First-principles data

compound; system; functional; longest C-F bond length within the adsorbate [Å]
Rh(hfac)(CO)2 adsorbed on Rh(111) precovered with 4.5 C2H5 per nm²; 1.57 nm² cell, hfac: hexafluoroacetylacetonate; rev-vdW-DF2; 1.36